Calculated properties

## melt-quenched amorphous InGaZnO4 (quench rate 3 K/ps), Zn atom (bonded to 5 O; 2.36 Å from the defect) at an O vacancy holding one H (charge +1; as H on metal; the missing O was bonded to 1 In, 1 Ga and 1 Zn; nearest metals In at 1.7 Å, Ga at 2.1 Å, Zn at 2.2 Å, Zn at 2.8 Å and Ga at 3.0 Å)
HSE06 on r2SCAN geometries results
remark: such values missed their lab check; a learned potential made the glass
⁶⁷Zn C_Q: -15.7 MHz